Computed values

When hcp-Hf symmetric tilt GB, GB plane (30-31), tilt axis [1-210] is calculated with PBEsol (remark: not checked against measurements), the work of separation (W_sep) is 3.50 J m⁻².